Computed values

compound & case & functional & Al-As bond distance (bond to the leaving group) [Å] & absolute value of the imaginary frequency [cm⁻¹] \\
\hline
TS2 structure for aqueous-phase Al–As scission of Al(OH)2(H2O)-AsH2 (a molecular model of AlAs) by the OH⁻ anion & 3 further explicit waters, etchant at 1 mol/L, hydrolysis; at this point: H transfer & B3LYP-D4/C-PCM & 4.141 & 1096 \\